Computed values

Compound, Space group, System, Method, Remark, Result
AsPN₂Cl₄, Cm, "+4.5% [010] uniaxial strain, lateral dimensions fixed", PBE+D3(BJ), doubtful, hole mass (harmonic mean over directions) 3.797 m_e
NbSe2, -, sheet, revPBE, -, work function 5.45 eV